Compound & Symmetry & Theory & Remark & Formation energy from the elements [eV atom⁻¹] \\
\hline
CaZnP & C2/m & rSCAN & doubtful: it includes the strain energy of another functional's geometry & -0.89 \\
PdAuSn4 & P4/mmm & AM05 & doubtful: it includes the strain energy of another functional's geometry & -0.27 \\
Rh2Al5 & P6_3/mmc & AM05 & doubtful: it includes the strain energy of another functional's geometry & -0.72 \\
Sc5AuAl4 & P4/mmm & HSE06 hybrid DFT & doubtful: it includes the strain energy of another functional's geometry & -0.56 \\
SnPbSb2O4Cl2 & Amm2 & MACE-MPA-0 (machine-learned potential) & - & -1.43 \\
SrGaBi & Pnma & rev-vdW-DF2 & doubtful: it includes the strain energy of another functional's geometry & -0.55 \\
Y2RhAl8 & P4/mmm & optPBE-vdW & doubtful: it includes the strain energy of another functional's geometry & -0.57 \\
WCoGe2Si2 & P4/mmm & LAK & - & 0.20 \\
arsenopyrite-type RhSb2 & - & r2SCAN meta-GGA & - & -0.51 \\
Sc6In2O & Fm-3m & DFT (PBEsol) & - & -1.01 \\
Ba5Zn3Cd3 & P-6m2 & PET-OMat-S (machine-learned potential) & - & -0.23 \\
Sc2Pt2Ga3Al & Cm & HSE06 hybrid DFT & doubtful: it includes the strain energy of another functional's geometry & -1.05 \\